With r²SCAN, we obtain for Fe6PbSi (space group P4/mmm) (remark: doubtful: it relaxed to a cell whose proportions differ from the given one's by over 8%) a density of states within about 0.2 eV of the Fermi level of 0.512 states/eV per atom, a spin polarisation near the Fermi level of -37.64 %, a shear modulus (Hill average) of 35.38 GPa, a Young's modulus (Hill average) of 98.21 GPa, an elastic constant C11 of 174.3 GPa and an elastic constant C12 of 164.9 GPa.

With r2SCAN+SOC, we obtain for In2AuSn2 (space group P3m1, #156) a density of states within about 0.2 eV of the Fermi level of 0.392 states/eV per atom.